Computed values

Ba₃MgGe₂ [Ibam, orthorhombic], (010)-oriented surface, slab thickness = 15.3 Å; r²SCAN; surface energy: 0.43 J/m²
Mg3Ge2 [P43212], (100) surface, 8.0 Å film; rMS-RPBEl (remark: doubtful: it includes the strain energy of another functional's geometry); surface energy: 0.63 J/m²
MoPt₅Cu₄ [P4/mmm, tetragonal], (110)-oriented surface, slab thickness = 7.8 Å; vdW-DF-cx (remark: doubtful: it includes the strain energy of another functional's geometry); surface energy: 2.57 J/m²
CaAg2In [P63/mmc], (10-10) surface, 4.1 Å film; WC (remark: doubtful: it includes the strain energy of another functional's geometry); surface energy: 1.14 J/m²
V₇Ru [I4/mmm, tetragonal], (100)-oriented surface, slab thickness = 6.3 Å; r²SCAN; surface energy: 2.92 J/m²
WAl [P4/nmm, tetragonal], (101)-oriented surface, slab thickness = 11.3 Å; HSE (remark: doubtful: it includes the strain energy of another functional's geometry); surface energy: 2.97 J/m²
Ag₂H₂F₅ [Immm, orthorhombic], (010)-oriented surface, slab thickness = 7.2 Å; HSE03 (remark: doubtful: it includes the strain energy of another functional's geometry); surface energy: 0.10 J/m²
Sc₂O [P3̄m1, trigonal], (112̄0)-oriented surface, slab thickness = 8.0 Å; r²SCAN; surface energy: 1.27 J/m²
TiVAl₂ [P4/mmm, tetragonal], (110)-oriented surface, slab thickness = 5.8 Å; GGA-PBEsol; surface energy: 1.90 J/m²
Mn₂Fe [C2/c, monoclinic], (001)-oriented surface, slab thickness = 5.9 Å; r2SCAN+rVV10 (remark: doubtful: it includes the strain energy of another functional's geometry); surface energy: 3.51 J/m²
TiW₈ [I4/mmm, tetragonal], (110)-oriented surface, slab thickness = 13.4 Å; GGA-PBEsol; surface energy: 3.47 J/m²
Sr₂PdIn₂Sn₄ [I4/mmm, tetragonal], (101)-oriented surface, slab thickness = 22.7 Å; r²SCAN; surface energy: 0.48 J/m²
ZrCuGaSe₃ [Cmcm, orthorhombic], (110)-oriented surface, slab thickness = 10.8 Å; r²SCAN; surface energy: 0.46 J/m²
YSi2 [P6/mmm], (10-11) surface, 10.4 Å film; HSE (remark: doubtful: it includes the strain energy of another functional's geometry); surface energy: 0.57 J/m²
Na₂CN₂ [C2/m, monoclinic], (010)-oriented surface, slab thickness = 4.9 Å; GGA-PBEsol; surface energy: 0.31 J/m²
Zn2SeTe [I-42d], (110) surface, 6.2 Å film; SOGGA (remark: doubtful: it includes the strain energy of another functional's geometry); surface energy: 0.40 J/m²
CaPdIn₂ [Cmcm, orthorhombic], (001)-oriented surface, slab thickness = 7.7 Å; HSE03 (remark: doubtful: it includes the strain energy of another functional's geometry); surface energy: 1.05 J/m²
CdSn₄Se₅ [I4/m, tetragonal], (100)-oriented surface, slab thickness = 9.3 Å; PET-MAD-S 1.6 (machine-learned potential); surface energy: 0.27 J/m²
Pb₂SnSSe₂ [Imm2, orthorhombic], (100)-oriented surface, slab thickness = 4.2 Å; N12 (remark: doubtful: it includes the strain energy of another functional's geometry); surface energy: 0.11 J/m²
ZrAuGa [Pnma], (001) surface, 11.8 Å film; HISS (remark: doubtful: it includes the strain energy of another functional's geometry); surface energy: 2.24 J/m²
TiGeO4 [C2/m], (110) surface, 3.5 Å film; r2SCAN+D3(BJ); surface energy: 0.77 J/m²
NbMo [Pm3̄m, cubic], (110)-oriented surface, slab thickness = 6.8 Å; LDA (remark: doubtful: it includes the strain energy of another functional's geometry); surface energy: 3.07 J/m²
AgCu8 [R-3], (0001) surface, 18.8 Å film; r²SCAN; surface energy: 1.59 J/m²
SrNi₅P₂ [Immm, orthorhombic], (100)-oriented surface, slab thickness = 9.1 Å; GGA-PBEsol; surface energy: 1.41 J/m²